We ran HSE06 on V_Si near the interface of SiO2 on polar 4H-SiC surfaces (interface model 4) (SiC side of interface 2 between C-face 4H-SiC(000-1) and SiO2, depth 1.3 Å, site with bonds to 4 C) (remark: one site in one model; a metastable level; the defect moves or rebonds away from this site; includes a wider rearrangement of the stack; its rebonding leaves an atom further out short of a bond; this method missed its lab check; includes rebonding) and found that its vertical level above valence band of 4H-SiC (charge -1 to 0) is 1.64 eV, its relaxation energy after the vertical transition (charge -1 to 0) is 0.73 eV and its mass-weighted displacement ΔQ between the charge states (0/-1) is 8.2 amu^½ Å.